Simulation summary

Q: What does BEEF-vdW give for rhombohedral CaPt5Bi6 (#155)?
A: The computed band gap E_g is 0.00 eV.

Task: estimate the r2SCAN result for Ti2PtPd (Cmmm).
Answer: cell length a 5.649 Å, length of lattice vector b 7.697 Å, length of lattice vector c 2.818 Å, mass density 10.77 g/cm³ and average distance from each atom to its closest neighbor 2.772 Å